Computed values

PBEsol run on Al₂Ga₂PBi₂Sb in C2 finished: ΔH_mix relative to Ga₄PBi₂Sb (I4̄2m) and Al₄PBi₂Sb (I4̄2m) = 4.251 meV per atom